formula & system & method & remark & transition-state Bader charge of the reacting Ga atom [e] & transition-state Bader charge of the reacting O atom [e] \\
\hline
H-covered GaN(0001) & reaction H2O(g) + H* → OH* + H2(g) (exchange with a surface group; the molecule's H atom bonds to the surface group's H atom, and the rest of the molecule stays on the surface) at a surface Ga atom, H on three top atoms in four, 1.05 nm² cell & r²SCAN+rVV10 & the saddle covers only part of the step & 1.67 & -1.25 \\